Calculated properties

Formula	System	Functional	Remark	H-C distance at the transition state (a bond that the reaction forms) [Å]	In-O distance at the transition state (a bond that the reaction forms) [Å]	O-H distance at the transition state (a bond that the reaction breaks) [Å]	In-C distance at the transition state (a bond that the reaction breaks, shortest of 5) [Å]	In-C distance at the transition state (a bond that the reaction breaks, longest of 5) [Å]	Lower bound on the transition state's imaginary frequency [cm-1]
hydroxylated rutile SnO2(110) with 4.7 terminal and 4.7 bridging OH groups per nm²	reaction O-H* + InCp → O-In* + CpH (first ligand exchange), surface cell area 1.29 nm²	r2SCAN+rVV10	sensitive to the slab's thickness	1.39	2.26	1.22	2.84	4.27	1124